Calculated properties

When In2AlAs2Sb [P3m1] is calculated with PET-OMAD-S (machine-learned potential), the elastic tensor component C$_{44}$ is 22.13 GPa, the Poisson's ratio (Voigt–Reuss–Hill average) is 0.297, the empirical Vickers hardness estimate is 3.648 GPa, the polycrystalline longitudinal sound velocity is 4.032 km s⁻¹, the speed of sound (shear waves, polycrystal) is 2.166 km s⁻¹ and the Θ$_D$ (elastic) is 236.0 K.
When PbCdSe$_2$ [Pmn2$_1$, no. 31] is calculated with PBE+D3(BJ) (remark: doubtful: it includes the strain energy of another functional's geometry), the enthalpy of formation is -0.5 eV per atom.
We ran GGA-PBEsol on a (001)-oriented surface of B33 ZrNi [Cmcm, no. 63] (thickness t = 4.0 Å) and found that its electronic density of states near the Fermi level (within about 0.2 eV) is 1.055 states/eV per atom.
When a (001)-oriented surface of WMo$_2$ [Fmmm, no. 69] (thickness t = 6.7 Å) is calculated with GGA-PBEsol, the surface energy is 3.2 J/m^2.
When neutral Va$_\text{In}$ in In$_2$Al$_3$As$_5$ [Cm, no. 8] (periodic cell with 30 atoms) is calculated with PBEsol+D3(BJ), the computed maximum bandgap in the neighbourhood of the Fermi energy is 0.676 eV and the computed ε(lowest unoccupied) − ε(highest occupied) is 0.000 eV.
We ran vdW-DF-cx on Cl$_\text{Te}$ (6-fold site) in GeSb$_2$S$_2$Te$_2$ [R3m, no. 160] (dopant: Cl, 25%) and found that its computed ε(lowest unoccupied) − ε(highest occupied) is 0.000 eV.
When a neutral Co vacancy (next to 6 Co, 1 Ge and 6 Si) in Co4GeSi3 [R3] (32-atom cell, from the pure elements) is calculated with GGA-PBE, the defect formation energy is 1.3 eV.
We ran GGA-PBEsol on Ga$_\text{Al}$ in A15 Mo$_3$Al (1 of 8 replaced) and found that its electronic density of states near the Fermi level (within about 0.4 eV) is 0.431 states/eV per atom.